According to PET-MAD-S 1.6 (machine-learned potential), Y2Se3 (C2/c) (remark: without LO-TO splitting) has a highest Γ-point phonon frequency of 230 cm^-1.